DFT results

WZ AlAs, (11-20) surface, 8.0-Å-thick slab / GGA-PBE (remark: doubtful: it includes the strain energy of another functional's geometry) / surface energy γ 0.6 J m⁻²
Sn2PtS4Se2, point defect Sb_Se in a sheet, 1 of 6 replaced / RPBE (remark: doubtful) / electron work function 5.6 eV
Ga2Al2SbAs3 [R3m], (11-20) surface, 6.2-Å-thick slab / GGA-PBE / calculated smallest direct gap 0.355 eV
HfZr2N3 [Immm], (001) surface, 14.4 Å film / GGA-PBEsol / electronic density of states near the Fermi level (within about 0.2 eV) 0.373 states/eV per atom
ZrTiSn2S8 [C2/m] / r²SCAN / lattice parameter along the a axis 12.50 Å / unit-cell edge length b 7.333 Å / cell length c 7.185 Å
KRb3Na4Te4 [P-43m] / PBE+D3(BJ) (remark: doubtful: it includes the strain energy of another functional's geometry) / excess enthalpy over a mechanical mixture of F-43m RbNaTe and F-43m KNaTe 0.996 meV per atom
Bi5SbSeTe8, neutral point defect Se_Te (site 2 of 8) in a sheet, 30 atoms per supercell / GGA-PBEsol / geometric thickness (center to center of the outermost atoms) 7.480 Å / mean outward displacement of first-shell atoms from the defect site -0.042 Å / displacement d_max of the most displaced host atom 0.057 Å
NiO [R-3m], neutral point defect V_Ni, 28 atoms per supercell / vdW-DF-cx / net μ_spin per cell 0.000 μB / largest local spin magnetic moment μ_spin 1.272 μB
ordered Ga0.8Al0.2As [Cm], (010) surface, 4.1-Å-thick slab / GGA-PBE / VBM depth below vacuum 5.3 eV
Pt2SSe3 [P3m1], I substituting for Se (site 3 of 3), 8.33% I / PBE+D3(BJ) / electronic density of states near the Fermi level (within about 0.4 eV) 0.304 states/eV per atom
WSeS [P-3m1], neutral point defect V_W (next to 6 S), 36 atoms per supercell / DFT-LDA / calculated HOMO-LUMO gap 0.073 eV
Ba3TaTi2O9 [P-3m1], point defect As_O (next to 2 Ti), 1 of 18 replaced / SevenNet-l3i5 (machine-learned potential) / energy of substitution 6.5 eV
HfSSe [P-3m1], isolated sheet, 3-layer slab / PBE+D3(BJ) / calculated smallest direct gap 1.537 eV
L11 PtCu, (11-20) surface, 5.4-Å-thick slab / GGA-PBEsol / mean distance to the closest neighbouring atom 2.556 Å / z_max − z_min of the slab's atomic positions 3.947 Å / minimum nearest-neighbour distance 2.536 Å
SnSi2Ge3 [Cm] / GGA-PBE / lattice parameter along the a axis 7.096 Å / unit-cell edge length b 12.31 Å / cell length c 7.107 Å
ordered InSe0.5S0.5 [R3m], isolated sheet, layer number N = 1 / PBE+D3(BJ) (remark: doubtful) / VBM depth below vacuum 6.1 eV